| crystal | symmetry | case | functional | remark | result |
|---|---|---|---|---|---|
| W$_{5}$Si$_{3}$ (pentatungsten trisilicide) | I4/mcm | W-on-Si antisite, the 8h Si site | LAK + defect scattering theory | not checked against measurements; spin-orbit coupling would change it | direction-averaged residual resistivity per atomic percent in the dilute limit 53.9 μΩ cm per at.% |
| amorphous Ga-Zn oxide (Ga:Zn = 1:1) | - | O atom (neighbours Ga at 1.82 Å (which has 4 O), Ga at 1.83 Å (4 O), Ga at 2.19 Å (5 O); 2.4 Å from the defect) at interstitial H (charge -1; as H on metal; nearest metals Ga at 1.6 Å, Ga at 2.2 Å, Ga at 3.0 Å, Zn at 3.1 Å and Zn at 3.3 Å) | LAK ΔSCF on r2SCAN geometries | not checked against measurements; a learned potential made the glass; usually not the lowest form at this charge; without the cell's charged background, about 0.2 eV higher per unit of positive charge | O 1s BE shift vs. mean O BE of the defect-free film -0.21 eV |
| gaseous BH2I⁻ | - | doublet, anion of: iodoborane | ωB97X-D3(BJ) | - | B–H distance (center to ligand) 1.204 angstrom; distance between the boron and iodine atoms 2.269 angstrom; ∠H–B–H 123 °; smallest ∠(H–B–I) 110 °; max. bond angle H-B-I 111 ° |
| gas-phase EI fragmentation PbCl$_{2}$ + e⁻ → [PbCl]⁺ + Cl + 2e⁻ | - | - | r2SCAN-D4//ωB97X-D3(BJ) | not checked against measurements | thermodynamic threshold energy at 0 K 10.93 eV |
| gaseous GaCpCl2 | - | name: dichloro(cyclopentadienyl)gallium | ωB97M-V//ωB97X-D3(BJ) | - | Ga 4s character of the excess-electron orbital in the rearranged anion 33 %; Ga 4p character of the excess-electron orbital in the rearranged anion 26 %; Cl 3p character of the excess-electron orbital in the rearranged anion 19 %; C 2p character of the excess-electron orbital in the rearranged anion 15 %; contribution from outside the free atoms' occupied shells to the added electron's orbital in the rearranged anion 7 %; r.m.s. radius of the captured electron's orbital in the anion after structural rearrangement 2.1 angstrom |
| zincblende Ge$_{0.5}$Si$_{0.5}$ | - | substitutional Re on the Ge site | DFT (r2SCAN) | - | Q$_{Bader}$(Re), q = -1 -1.26 e |
| rutile TiO$_{2}$ supercell (16 formula units) containing 2 oxygen vacancies and 4 Al substituting for Ti | - | lowest arrangement found, stress-free, space group C2/m, the ideal rutile cell's axes a ≤ b, single domain at 0 K and fixed strain | DFT (LDA) | the same calculation in r2SCAN+rVV10 missed its lab check; undoped rutile TiO2 comes out much too soft | average static dielectric constant 29.9; zero-frequency relative permittivity along a 22.1; static κ along the b axis 20.8; static permittivity parallel to the c axis 47.0 |
| second transition state in the aqueous oxidation of the Si-Si bond of Si(SiH3)(OH)2-SiH3 (a cluster model of silicon) by H2O2 with HF | - | 3 further explicit waters, etchant at 1 mol/L, its parts already together, multistep oxidation; at this point: Si-O forms, Si-Si breaks, O-O breaks and 2 H transfers | ωB97M-V/SMD//B3LYP-D4 | - | Si–Si(leaving group) Wiberg bond index 0.69; IAO atomic charge at the Si centre 1.24 e; intrinsic atomic orbital (IAO) charge of the departing silicon 0.31 e |
| clean Si0.25Ge0.75(001)-2×1, strained to the lattice of Si (−3.0%) | - | reaction SiH3CH3(g) → SiH2CH3* + H* (dissociative adsorption) at the two atoms of one dimer (bare Si and bare Si), 2.36 nm² cell | HSE06-D3(BJ)//r2SCAN+rVV10 | not checked against measurements; one random arrangement of the alloy | adsorption energy prior to reaction, negative for binding -0.63 eV; reaction energy ΔE, separated reactants → product -2.33 eV |
| single gas-phase pair of neutral Rb and Hg atoms | - | head-on impact, CM-frame energies, lowest electronic state obtained | scalar-relativistic Hartree-Fock | not checked against measurements | distance of closest approach r$_{0}$ at E = 1 eV 2.849 angstrom; distance of closest approach r$_{0}$ at E = 3 eV 2.401 angstrom; distance of closest approach r$_{0}$ at E = 10 eV 1.934 angstrom; distance of closest approach r$_{0}$ at E = 30 eV 1.566 angstrom; distance of closest approach r$_{0}$ at E = 100 eV 1.231 angstrom; distance of closest approach r$_{0}$ at E = 300 eV 0.971 angstrom |
| a-Ga$_{2}$O$_{3}$ | - | Ga atom (bonded to 5 O; 3.24 Å from the defect) at interstitial H (charge -1; as a hydroxyl; nearest metals Ga at 2.4 Å, Ga at 2.4 Å, Ga at 2.5 Å, Ga at 2.8 Å and Ga at 3.2 Å) | HSE06 on r2SCAN geometries | such values missed their lab check; a learned potential made the glass; metals trap two of the electrons, and in HSE06 such forms are almost never as stable as charge +1; includes a lasting rearrangement of the glass | ⁷¹Ga QCC (C_Q) 19.3 MHz |
| wurtzite AlN | P63mc | Gd on Al's site | DD-RSH-CAM | - | upper limit of the stable charge-state range 1 e; lowest stable charge state 0.00 e |